{"compound": "La4RhIn", "space_group": "C2/c", "system": "substitutional Hg impurity at the In site (Hg_In), sublattice concentration 1/4", "method": "mBEEF", "remark": "doubtful: it includes the strain energy of another functional's geometry", "substitution energy [eV]": 0.03}
{"compound": "RhPt", "space_group": "I41/amd", "method": "PET-OMat-S (machine-learned potential)", "volume [Å³/atom]": 14.8}